Simulation summary

SevenNet-0 (machine-learned potential) predicts that a neutral O self-interstitial in cesium silver oxide CsAgO in I4/mmm (36-atom cell, from the pure elements) has a formation energy E_f of 0.08 eV.